Calculated properties

Crystal & Space group & Case & Functional & Remark & Result & experimental value \\
\hline
CuSnCd2O4 & #44 & - & r2SCAN & - & density ρ 6.248 g/cc; mean NN distance 2.049 Å; unit cell dimension a 5.602 Å; cell length b 5.823 Å; unit-cell edge length c 7.678 Å; mean distance d_avg of the 4 nearest atoms from the Cu site 1.940 Å & - \\
Ti4MgCaO8 & #38 & - & LDA & doubtful: it includes the strain energy of another functional's geometry & heat of formation -3.33 eV/atom & - \\
Fe5Ta4Ti & #123 & ε_biax = +2.4% in the (001) plane, all other strains zero & mBEEF & doubtful & computed bandgap 0.00 eV & - \\
YBr3 & R-3 & - & HSE06+D3 & - & unit cell dimension a 7.140 Å; unit-cell edge length c 19.79 Å; density ρ 3.748 g/cc; mean NN distance 2.794 Å & a = 7.072, c = 19.15 Å (BiI3 type), density 3.95 g/cm³ (FeCl3 type) \\
InCsCl3 & #221 & - & LDA & - & heat of formation -1.66 eV/atom & - \\
Zn2SnMg2Te5 & #119 & - & PET-MAD-S 1.6 (machine-learned potential) & - & heat of formation -0.63 eV/atom & - \\
YScSe3 & #11 & in the unit cell of ScBiSe3 & SevenNet-l3i5 (machine-learned potential) & - & bulk modulus K 29 GPa & - \\
Co2TaMg & #225 & - & LDA & - & net spin moment 0.00 Bohr magnetons per atom & - \\